DFT results

1. clean TiN(100) surface, reaction [C4H9S]* + GaMe3 → Me* + [C4H9S]GaMe2 (GaMe3 = trimethylgallium) at a full inhibitor layer of butanethiol (bound by BuSH → C4H9S* + ½ H2; 5.6 per nm²), less one molecule per cell,, 1.78 nm² surface unit cell: r2SCAN+rVV10 (remark: not checked against measurements; from a constrained structure, not a true saddle; the products lie above the transition state; the reference layer relaxed to a lower form; the top may be a constrained point on the way into the layer) transition-state energy referenced to the reactants at infinite separation 0.59 eV
2. clean W(110), reaction Mo(cht)(CO)3 → C10H7MoO3* + H* (by C-H scission; Mo(cht)(CO)3 = tricarbonyl(cycloheptatriene)molybdenum) at a full inhibitor layer of aniline (bound by aniline → C6H6N* + ½ H2; 2.7 per nm²), 1.48 nm² surface unit cell: optB88-vdW//r2SCAN+rVV10 (remark: not checked against measurements; from a constrained structure, not a true saddle) transition-state energy referenced to the reactants at infinite separation 0.66 eV, activation barrier from the adsorbed state 1.53 eV, E$_{TS}$(inhibited) − E$_{TS}$(uninhibited), each at its best site 5.37 eV
3. clean Ru(0001), reaction Ru(tmm)(CO)3 → C7H5O3Ru* + H* (by C-H scission; Ru(tmm)(CO)3 = tricarbonyl(trimethylenemethane)ruthenium) at a full inhibitor layer of benzenethiol (bound by PhSH → C6H5S* + ½ H2; 1.9 per nm²), 1.57 nm² surface unit cell: r2SCAN+rVV10 (remark: not checked against measurements; the inhibitors move aside, over an unknown barrier; the top may be a constrained point on the way into the layer) transition-state energy referenced to the reactants at infinite separation 0.55 eV, activation barrier from the adsorbed state 1.19 eV, E$_{TS}$(inhibited) − E$_{TS}$(uninhibited), each at its best site 4.18 eV
4. clean Cu(100), reaction Ru(EtCp)2 → C14H17Ru* + H* (by C-H scission; Ru(EtCp)2 = bis(ethylcyclopentadienyl)ruthenium) at a full inhibitor layer of aniline (bound by aniline → C6H6N* + ½ H2; 3.9 per nm²), 1.01 nm² surface unit cell: r2SCAN+rVV10 (remark: not checked against measurements) transition-state energy referenced to the reactants at infinite separation 2.04 eV, E$_{TS}$(inhibited) − E$_{TS}$(uninhibited), each at its best site 2.16 eV, reaction energy with the products still adsorbed, referenced to the separated reactants 1.56 eV